{"formula": "cubic Ge3 O8 Zn2", "sg": "P4332, #212", "xc": "DFT (r2SCAN)", "average linear CTE at 1000 K [10⁻⁶/K]": 7.4, "average linear CTE at 1300 K [10⁻⁶/K]": 7.6}